First-principles data

Q: What does MACE-MPA-0 (machine-learned potential) give for LaFe4P12 (Im-3) (+0.5% biaxial strain in the (001) plane)?
A: The strain energy is 0.866 meV/atom and the mean in-plane stress σ∥ (positive = tensile) is 1.942 GPa.

Q: What does MACE-MPA-0 (machine-learned potential) give for YBiCr2O6 (R3) (+3.6% (0001) biaxial strain)?
A: The volume is 13.3 Å³/atom.